First-principles data

Q: What does PBEsol give for orthorhombic Ba₂SiO₄ (-1.5% equibiaxial strain in (010))?
A: The theoretical direct gap Eg,dir is 5.000 eV.